When alpha-Mg<sub>3</sub>Sb<sub>2</sub> (-2.25% biaxial strain parallel to (0001)) is calculated with HSEsol, the computed minimum direct band gap is 2.035 eV. When NiCuAl [I4mm] (+2% biaxial strain parallel to (100)) is calculated with PBE, the density of states N(E) averaged over approximately E<sub>F</sub> ± 0.2 eV is 0.472 states/eV per atom, the average v<sub>F</sub> is 6.040 10⁵ m/s, the energy relative to the unstrained structure is 1.751 meV/atom and the average in-plane normal stress (+ tensile, − compressive) is 1.503 GPa. When In<sub>3</sub>P<sub>2</sub>Sb [Imm2] (+4.5% [010]/[100] shear strain) is calculated with PET-OMat-S (machine-learned potential), the energy relative to the unstrained structure is 3.284 meV/atom and the shear stress is 0.789 GPa. When a nanosheet of GeS<sub>2</sub> (in-plane ε<sub>xx</sub> = ε<sub>yy</sub> = +1.6%) is calculated with PBE, the mean distance to the closest neighbouring atom is 2.276 Å, the thickness between the outermost atoms is 2.827 Å, the minimum distance from S to its nearest neighbors is 2.276 Å and the longest S bond length in the first coordination shell is 2.276 Å. When trigonal Te [P3121] (at 2 GPa) is calculated with PBE+D3(BJ), the lowest Γ-point phonon frequency excluding acoustic modes (imaginary reported as negative) is 80.49 cm-1. When PbGeSi<sub>4</sub>N<sub>8</sub> [I-4] is calculated with GFN1-xTB (tight binding), the computed minimum direct band gap is 2.441 eV. When Na<sub>3</sub>ZnCl<sub>5</sub> [I4/mcm] is calculated with PBEsol, the formation energy is -1.54 eV/atom. We ran PBEsol on MnTi<sub>2</sub>O<sub>4</sub> [Fd-3m] (+3% strain applied along the [001] axis) and found that its computed E<sub>g</sub> is 0.00 eV. We ran rVV10 on MnGe<sub>3</sub>S<sub>2</sub>Se<sub>2</sub> [Imm2] and found that its magnetic moment per atom is 0.62 Bohr magnetons per atom. We ran PBE on ordered Sn<sub>0.75</sub>Si<sub>0.25</sub>C [Amm2] (Ima2 ordered phase) and found that its energy relative to the P-43m ordering is 32.96 meV/atom. When stannite Cu<sub>2</sub>HgSnSe<sub>4</sub> [I-42m] is calculated with B3LYP, the computed minimum direct band gap is 0.561 eV. As measured, it has a band gap of 0.17 eV (stannite, 300 K, direct). When simple cubic Sb (external pressure of 1 GPa) is calculated with r2SCAN, the density of states N(E) averaged over approximately E<sub>F</sub> ± 0.2 eV is 0.449 states/eV per atom and the average v<sub>F</sub> is 16.71 10⁵ m/s.